TiAl(101) deposited on ZrO2(−111) (baddeleyite type); r²SCAN+rVV10 with HSE06 band edges; electron barrier height 1.20 eV
I41/amd HfSiO4(100) on F-43m ZnTe(110); r²SCAN+rVV10 with HSE06 band edges; valence band step from ZnTe to HfSiO4 -3.90 eV; conduction band step from ZnTe to HfSiO4 1.35 eV
R-3m NaLuS2(10-14) on R-3m NaTmS2(10-14); r²SCAN+rVV10; work per unit area to separate the interface into two free surfaces 1.31 J m⁻²; closest atomic contact across the interface 2.68 angstrom; interface dipole 0.04 eV
C(110) (Fd-3m) deposited on SrZn2P2(0001) (P-3m1); r²SCAN+rVV10; closest atomic contact across the interface 1.96 angstrom
Pt(100) (Fm-3m) deposited on ZnSe2(100) (Pa-3); r²SCAN+rVV10; closest atomic contact across the interface 2.41 angstrom; interface dipole 0.61 eV
ZrGe(010) (Pnma) deposited on TiO2(101) (I4_1/amd); r²SCAN+rVV10; closest atomic contact across the interface 2.03 angstrom; interface dipole -1.54 eV
film of Zn3Mo2O9(001) (P2_1/m) on Gd3NbO7(010) (Cmcm); r²SCAN+rVV10 with HSE06 band edges (remark: 4f levels left out); valence band step from Gd3NbO7 to Zn3Mo2O9 0.58 eV; conduction band step from Gd3NbO7 to Zn3Mo2O9 0.73 eV
Al on CdTe(110); r²SCAN with HSE06 band edges (remark: this method failed a lab check: a barrier's change between two contacts on one III–V crystal; this method failed a lab check: a barrier's change between two nitrides or other such compounds on Si or Ge); electron barrier height 0.20 eV; hole barrier height 1.04 eV [experiment: Al on CdTe: Schottky barrier for electrons 0.76 eV (300 K, vacuum cleaved, photoresponse), Schottky barrier for holes 0.68 eV (interface Fermi level relative to valence band maximum)]
Amm2 BaTiO3(010) on F-43m BP(110); r²SCAN+rVV10 with HSE06 band edges; valence band step from BP to BaTiO3 -2.82 eV; conduction band step from BP to BaTiO3 -1.25 eV
AlN/Al0.8125Ga0.1875N, strained to Al0.1875Ga0.8125N (0001); HSE06 with spin–orbit coupling; conduction band step from AlN to Al0.8125Ga0.1875N -0.359 eV; calculated band gap of AlN 5.183 eV; calculated band gap of Al0.8125Ga0.1875N 4.765 eV
Pm-3m Ba3SnO(111) on Fm-3m CaF2(111); r²SCAN+rVV10 with HSE06 band edges (remark: this method failed a lab check: a barrier's change between two metals on one substrate); electron barrier height 2.91 eV; hole barrier height 6.58 eV
ZrS3(001) (P2_1/m) deposited on ZnTe(110) (F-43m); r²SCAN+rVV10; work per unit area to separate the interface into two free surfaces 0.23 J m⁻²; closest atomic contact across the interface 3.71 angstrom; interface dipole 0.02 eV
Nb3Te(110) (Pm-3n)/MgO(100) (Fm-3m) interface; r²SCAN+rVV10 with HSE06 band edges (remark: this method failed a lab check: a barrier's change between two metals on one substrate); electron barrier height 2.50 eV; hole barrier height 4.20 eV
CaTi2O4(001) (Cmcm) deposited on Y2Si2O7(010) (C2/m); r²SCAN+rVV10; closest atomic contact across the interface 2.13 angstrom; interface dipole 1.06 eV
I-42d CaGeN2(110) on R-3m KYS2(0001); r²SCAN+rVV10; work per unit area to separate the interface into two free surfaces 0.63 J m⁻²; closest atomic contact across the interface 2.51 angstrom; interface dipole 3.04 eV
Zr in place of Ni at the interface of NiGe(010) on Ge(001), 1.55×10¹⁴ per cm²; DFT (r2SCAN) (remark: another sort of site lies lower; a lone dopant may differ; an idealized interface; this method failed its lab check); energy on the substitutional site in the interior of Ge relative to the main interface site 2.58 eV; energy for Ni-site substitution in the second NiGe atomic layer with respect to the main interfacial site 0.00 eV; energy on the Ni site in the third NiGe atomic layer relative to the main interface site 0.82 eV; energy on the Ge site in the third NiGe atomic layer relative to the main interface site -0.04 eV; energy at the Ni site in bulk NiGe relative to the main interface site 1.40 eV; energy at the Ge site in bulk NiGe relative to the main interface site 0.52 eV
TiN(100) (Fm-3m)/Ba2TiO4(001) (P2_1/c) interface; r²SCAN+rVV10 with HSE06 band edges (remark: this method failed a lab check: a barrier's change between two metals on one substrate); electron barrier height 1.83 eV; hole barrier height 3.93 eV
Pd7Se4(100) (P2_12_12) deposited on HfC(100) (Fm-3m); r²SCAN+rVV10; work per unit area to separate the interface into two free surfaces 2.20 J m⁻²; closest atomic contact across the interface 2.02 angstrom; contact potential across the interface 0.89 eV
crystalline Zr/a-Al2O3 stack, with 2 O/nm² at the interface; r²SCAN with HSE06 band edges (remark: a learned potential made the glass; doubtful); hole barrier height 4.754 eV
I41/amd WB(001) on P213 RuSi(100); r²SCAN+rVV10 with HSE06 band edges (remark: this method failed a lab check: a barrier's change between two metals on one substrate); electron barrier height 0.42 eV; hole barrier height 0.28 eV
film of NdNbO4(22-1) (C2/c) on La2O3(0001) (P-3m1); r²SCAN+rVV10 with HSE06 band edges (remark: 4f levels left out); valence band step from La2O3 to NdNbO4 -0.55 eV; conduction band step from La2O3 to NdNbO4 -0.64 eV
film of MgGeAs2(110) (I-42d) on CdGeAs2(110) (I-42d), lattice match 3; r²SCAN+rVV10 with HSE06 band edges (remark: this method missed its lab check); valence band step from CdGeAs2 to MgGeAs2 -0.31 eV; conduction band step from CdGeAs2 to MgGeAs2 0.75 eV
film of TeO3(11-20) (R-3c) on Te(10-10) (P3_121); r²SCAN+rVV10 with HSE06 band edges; valence band step from Te to TeO3 -3.57 eV; conduction band step from Te to TeO3 -0.84 eV
Cmcm Zr3AlN(001) on R-3m RbLuO2(0001); r²SCAN+rVV10; closest atomic contact across the interface 3.54 angstrom; interface dipole 2.16 eV